Calculated properties

wurtzite GaN with Lu on 16.7% of the cation sites, stress-free, one quasi-random Ga40Lu8N48 cell, single domain
functional: DFT (LDA)
remark: not checked against measurements
piezoelectric constant e33: 1.28 C/m²
piezoelectric constant e31: -0.53 C/m²
piezoelectric constant e15: -0.31 C/m²
piezoelectric constant e31,f of a clamped film: -1.04 C/m²

wurtzite-type AlN with boron substituted on 4.17% of the cation sites, (0001) film, 0% biaxial strain, one Al46B2N48 SQS, single-domain
functional: DFT (LDA)
remark: not checked against measurements
piezoelectric constant e33: 1.62 C/m²
piezoelectric constant e31: -0.65 C/m²
piezoelectric constant e15: -0.33 C/m²
piezoelectric constant e31,f of a clamped film: -1.14 C/m²

polar o-HfO2 with 3.12% of the cations replaced by Sr and 1.56% of the O sites left vacant as compensation, mechanically free, single Hf31SrO63 SQS, monodomain, long axis as 1, polarization as 3, sign of P taken from the fluorite reference
functional: DFT-HSE06
remark: not checked against measurements
piezoelectric constant e33: -1.27 C/m²
piezoelectric constant e31: -1.77 C/m²
piezoelectric constant e32: -1.49 C/m²
piezoelectric constant e15: -0.32 C/m²
piezoelectric constant e24: 0.45 C/m²

wurtzite-phase Al0.67Sc0.33N in which phosphorus occupies 4.17% of the anion positions, fully relaxed, single Al32Sc16P2N46 SQS, single domain
functional: DFT (LDA)
remark: not checked against measurements
piezoelectric constant e33: 2.35 C/m²
piezoelectric constant e31: -0.69 C/m²
piezoelectric constant e15: -0.27 C/m²
piezoelectric constant e31,f of a clamped film: -2.06 C/m²

Al0.75Sc0.25N (wurtzite), Mg content 4.17% and Hf content 4.17% of cation sites, fully relaxed, single Al32Sc12Hf2Mg2N48 SQS, single domain
functional: DFT-PBEsol
remark: not checked against measurements
piezoelectric constant e33: 2.55 C/m²
piezoelectric constant e31: -0.75 C/m²
piezoelectric constant e15: -0.28 C/m²
piezoelectric constant e31,f of a clamped film: -2.40 C/m²

AlN (wurtzite), B content 12.5% and Y content 12.5% of cation sites, fully relaxed, single Al36B6Y6N48 SQS, single domain
functional: DFT-HSE06
remark: not checked against measurements
piezoelectric constant e33: 1.66 C/m²
piezoelectric constant e31: -0.63 C/m²
piezoelectric constant e15: -0.43 C/m²
piezoelectric constant e31,f of a clamped film: -1.36 C/m²

GaN (wurtzite), Be content 12.5% and Sn content 12.5% of cation sites, fully relaxed, single Ga36Be6Sn6N48 SQS, single domain
functional: DFT-r2SCAN
remark: not checked against measurements
piezoelectric constant e33: 0.81 C/m²
piezoelectric constant e31: -0.41 C/m²
piezoelectric constant e15: -0.25 C/m²
piezoelectric constant e31,f of a clamped film: -0.62 C/m²

wurtzite-type AlN with dysprosium substituted on 16.7% of the cation sites, fully relaxed, single Al40Dy8N48 SQS, single domain
functional: DFT-r2SCAN
remark: not checked against measurements
piezoelectric constant e33: 1.65 C/m²
piezoelectric constant e31: -0.68 C/m²
piezoelectric constant e15: -0.36 C/m²
piezoelectric constant e31,f of a clamped film: -1.32 C/m²